Formula	Space group	Theory	Formation energy [eV per atom]	expt.
SrLaB12	P4/mmm	DFT-r2SCAN	-0.58	-
AgSbS2	P2/c	DFT-r2SCAN	-0.23	AgSbS2 (phase not stated): formation enthalpy -103 kJ/mol (298 K, EMF)